Compound	Symmetry	System	Functional	Remark	Result
reaction Al(N(CH3)2)2(dmap)* → Al(N(CH3)2)(dmap)* + N(CH3)2* on Al-terminated Ni2Al3(10-11)	-	dmap: 1-dimethylamino-2-propoxide	r2SCAN+rVV10//rev-vdW-DF2	this method puts whole depositions too far uphill	surface reaction energy ΔE, each adsorbate in its own cell -0.49 eV
clean β-Ga2O3(010)	-	ordered monolayer of the thiol C6H6S (R-SH → RS* + H*, R = phenyl, H* on a surface anion)	r2SCAN+rVV10 on rev-vdW-DF2 geometries	this kind of calculation missed its lab check	surface coverage that minimizes the energy per molecule (out of 1.46, 2.91 and 4.37) 1.46 molecules/nm²
clean Ta(110) single-crystal surface	-	ordered monolayer of the alkyne C20H38 (R-C≡CH → RCC* + ½ H2, R = octadecyl), packing density 5.21 molecules/nm², 2 per supercell	rev-vdW-DF2	-	tail gauche bond count 0 per cell; average number of molecule–surface bonds 6 per molecule; mean d(C_mol–Ta_surf) 2.23 Å
β-ZrF4(100)	-	reaction Zr(OH)2* + 2 F* → Zr vacancy + ZrF2(OH)2(g) at a top Zr atom (originally bonded to 6 F), 1.54 nm² cell	HSE06-D3(BJ)//r2SCAN+rVV10	not checked against measurements	energy required for desorption of the etch product 3.61 eV
the reaction Al(Me-amd)(C2H5)* → Al(Me-amd)* + C2H5* on Al/Cu-terminated η2-CuAl(001) (axes b < c < a)	-	Me-amd: N,N'-dimethylacetamidinate	rev-vdW-DF2	this method missed its lab check; a much lower path may exist	activation energy from the adsorbed reactant 1.65 eV
Rh(100): BH2OC(CH3)(CHC(CH3)(O))* -> BHOC(CH3)(CHC(CH3)(O))* + H*	-	-	harmonic transition-state theory on RPBE//rev-vdW-DF2	a bond is so stretched that an adsorbate may be little more than its pieces	log10 of the backward rate constant in site⁻¹ s⁻¹ at 300 °C and unit coverages 7.0
In2O3 with an amorphous structure	-	In atom (neighbours O at 2.01, 2.10, 2.12 and 2.65 Å; nearest metal In at 3.09 Å; 2.46 Å from the defect) with the most spin in its sphere at an O vacancy holding one H (charge 0; as H on metal; the missing O was bonded to 4 In; nearest metals In at 2.4 Å, In at 2.5 Å, In at 2.5 Å, In at 2.5 Å and In at 2.6 Å)	HSE06 on r2SCAN geometries	a learned potential made the glass; it may ionize in a larger cell; this form is never the stable one in HSE06	s contribution to the local spin moment in the PAW sphere 0.123 electrons; p-orbital spin population in the atom's PAW sphere 0.076 electrons; on-site d spin population (PAW sphere) 0.006 electrons
otherwise H-covered Si(001)-2×1, with its top layer of Ge	-	band of the symmetric Si-H stretch of SiH2 bonded to two Ge (one mode per cell) at the reacting site before the step SiH2* → Si* + H2(g) (bridging the two atoms of one dimer (Ge and Ge)), 2.4 nm² cell	r2SCAN+rVV10	not checked against measurements	IR intensity per cell with the field normal to the surface 39 km/mol
gaseous WFCl4	-	name: tetrachlorofluorotungsten	G0W0@ωB97X-D3(BJ)//ωB97X-D3(BJ)	not checked against measurements	vertical ionization energy from occupied level 1 (counted from the HOMO, degenerate levels as one) 9.0 eV; vertical ionization energy from occupied level 2 (counted from the HOMO, degenerate levels as one) 11.5 eV; vertical ionization energy from occupied level 3 (counted from the HOMO, degenerate levels as one) 11.7 eV; vertical ionization energy from occupied level 4 (counted from the HOMO, degenerate levels as one) 11.9 eV; vertical ionization energy from occupied level 5 (counted from the HOMO, degenerate levels as one) 12.3 eV; vertical ionization energy from occupied level 6 (counted from the HOMO, degenerate levels as one) 12.9 eV
ordered Ga0.5Al0.5Sb	P-4m2	Cu_{i}, ordered alloy, elemental reference states for all atomic chemical potentials	rev-vdW-DF2 with HSE06 band edges	a lower state may be missing; not checked against measurements	formation energy with the Fermi level at midgap 1.29 eV; favoured charge state with the Fermi energy at the middle of the band gap 1 e
wurtzite Zn0.67Mg0.33O with zirconium substituted on 2.08% of cation sites and a compensating cation-vacancy concentration of 2.08% of cation sites	-	fully relaxed, one Zn30Mg16ZrO48 SQS, uniform switching through the layered hexagonal (P6_3/mmc) structure	DFT (LDA)	not checked against measurements	transition-state energy for polarization switching, relative to the initial polar state 30.8 meV per formula unit; energy difference between the reversed and initial states at fixed dopant positions 2.2 meV per formula unit; ½ΔP on switching, c-axis component 73.9 μC/cm²
unpassivated Al(111) surface	-	reaction N2H4 → NHNH2* + H* (dissociative adsorption), 1.10 nm² surface cell	r2SCAN+rVV10	-	zero-point energy correction to the activation energy from the adsorbed state -0.24 eV; ZPE contribution to the saddle-point energy relative to the separated reactants -0.17 eV; zero-point correction to E_ads before reaction 0.07 eV; ZPE(product) − ZPE(separated reactants) -0.08 eV
entrance-channel complex of the gas-phase TiHBr3 + AlH3 → TiH2Br2 + AlH2Br exchange reaction	-	multiplicity = 1	ωB97X-D3(BJ)	-	H-Al Mayer bond order (extra bond between the reactants) 0.58; Hirshfeld charge of the first reactant fragment -0.19 e
wurtzite GaN	P63mc	Ca on Ga's site next to interstitial Li, in its lowest form at each charge	hybrid DFT (HSE06)	not checked against measurements	formation energy change ΔE_form of the defect in charge state 0 for a -1.5% hydrostatic change in cell volume 295 meV; formation energy change ΔE_form of the defect in charge state 0 for a +1.5% hydrostatic change in cell volume -289 meV; change in defect formation energy at -2% biaxial strain in the (001) plane for charge state 0 671 meV; change in defect formation energy at +2% biaxial strain in the (001) plane for charge state 0 -684 meV; change in defect formation energy at -1% strain under uniaxial stress along [100] for charge state 0, most favorable orientation 106 meV; change in defect formation energy at +1% strain under uniaxial stress along [100] for charge state 0, most favorable orientation -122 meV
subsurface interstitial N under the Si-terminated tetragonal WSi2(112) surface	-	the most weakly bound atom of an adsorbed layer of 9.7 N atoms/nm² (8 per cell), with the others left on the surface, most stable site 2.15 to 4.3 Å deep	rev-vdW-DF2	this method missed its lab check on pure metals; the layer reconstructs the surface, and other reconstructions may be lower; reference state: metastable, as a structure with one of the layer's atoms under the surface lies lower	energy referenced to nitrogen adsorbed on the surface 2.45 eV
aluminum nitride	-	S_{N}–Zr_{Al} complex, charge -1, spin 1/2, about C1 symmetry, nucleus: S with 3 Al at 2.18 to 2.19 Å and 1 Zr at 2.42 Å, part of the defect, 2.42 Å from the atom with the most spin	hybrid DFT (HSE06)	the ground state is unsure	³³S quadrupolar coupling constant CQ 3.91 MHz; ηQ 0.19; local spin population from Voronoi analysis 0.063 electrons; atomic s spin population ρs (PAW sphere) -0.002 electrons; p-orbital spin population in the atom's PAW sphere -0.008 electrons; integrated d spin density inside the atomic PAW sphere 0.019 electrons
splitting of the Ge-Ge bond by HF under aqueous conditions in the Ge(GeH3)(OH)2-GeH3 cluster representing germanium	-	1 M etchant, +2 explicit H2O, direct reaction, no adduct formed	PBE0-D3(BJ)/SMD//B3LYP-D4	this method missed its lab check	Gibbs energy change ΔG for forming the prereaction complex from the separated reactants at 25 °C 13.4 kJ/mol; Gibbs energy of the first transition state relative to the separated reactants, Ge-F forms, Ge-Ge breaks and 2 H transfers, 25 °C 139.3 kJ/mol; relative Gibbs energy ΔG of the intermediate (bond cleaved, incoming group bound to the central atom, 25 °C, separated reactants as zero) 125.7 kJ/mol; ΔG(separated reactants → product complex) at 25 °C 9.3 kJ/mol
an O vacancy near the interface of amorphous ZrO2 on amorphous SiO2	-	0.3 Å into the amorphous SiO2 from interface 2, at a site bonded to 1 Si + 2 Zr, Fermi level at the VBM of amorphous ZrO2, against O2 molecules	DFT (r2SCAN)	one site in one model; not checked against measurements	formation energy for a defect charge of +1 3.49 eV; formation energy for a defect charge of 0 5.90 eV
oxidation of the Si–Si bond in the silicon cluster model Si(OH)3-SiH(SiH3)2 by HO2⁻ in aqueous solution	-	3 additional explicit water molecules, 1 M etchant, stepwise oxidation	ωB97M-V/SMD//B3LYP-D4	this method missed its lab check; the change with temperature is unreliable	Gibbs energy of activation at 80 °C taken as the largest increase from the reactants or any preceding minimum 36.6 kJ/mol; log₁₀(k_TST/s⁻¹) per bond (80 °C, [etchant] = 1 M) 7.5
amorphous In-Ga-Zn oxide (In:Ga:Zn = 1:3:2)	-	O atom (neighbours Ga at 1.91 Å (which has 4 O), Ga at 1.94 Å (5 O), Zn at 2.01 Å (4 O)), defect-free, quenched sample 8, 1 eV broadening, energy scale calibrated to ZnO's measured peak	LAK with a full core hole on r2SCAN geometries	such values missed their lab check; a learned potential made the glass	O K-edge absorption onset at a cross section of 0.25 Mb 532.19 eV; O K-edge XAS centroid (528–548 eV) 538.35 eV; O K-edge NEXAFS peak position (1st of 4) 534.1 eV; O K-edge absorption peak energy (2nd of 4 peaks) 538.6 eV; O K-edge XANES peak position (peak 3 of 4) 540.6 eV; 4th peak energy in O K-XANES (of 4 peaks) 544.6 eV
amorphous oxide of Ga and Zn in the atomic ratio 2:1	-	Zn atom (bonded to 3 O; to 4 O without the defect; 1.75 Å from the defect) at an O vacancy (charge 0; the missing O was bonded to 2 Ga and 1 Zn; nearest metals Ga at 1.6 Å, Zn at 1.8 Å, Ga at 2.3 Å, Ga at 2.5 Å and Zn at 3.4 Å)	HSE06 on r2SCAN geometries	such values missed their lab check; a learned potential made the glass	⁶⁷Zn NMR quadrupolar coupling parameter C_Q 11.0 MHz
gas-phase ion-pair formation e⁻ + BMe2(hfac) → BMe(hfac)⁺ + CH3⁻ + e⁻	-	hfac: hexafluoroacetylacetonato	PBE0-D3(BJ)//ωB97X-D3(BJ)	not checked against measurements	thermodynamic threshold energy at 0 K 9.27 eV
Si substituting for C close to the interface between SiO2 and 4H-SiC(1-100)	-	distance to interface 2: 2.1 Å, within 4H-SiC, site coordination: 4 Si	hybrid DFT (HSE06)	one site in one model; includes a wider rearrangement of the stack; its depth differs with its charge; this method missed its lab check	thermodynamic charge-state transition energy (+2/0) measured from the valence band top of 4H-SiC 0.77 eV; (+2/0) level below EC of 4H-SiC 2.36 eV; (+2/0) charge transition level above the a-SiO2 VBM 3.27 eV; trap depth below the conduction band of amorphous SiO2, +2/0 transition 4.20 eV
alpha-Al2O3	R-3c	C on O's site next to La on Al's site, charge +1, spin 1/2, about C1 symmetry, nucleus: Al with 6 O at 1.83 to 2.03 Å, 2.53 Å from the atom with the most spin	PBEsol on HSE06 geometries	this charge is never the stable one	local spin population from Voronoi analysis 0.006 electrons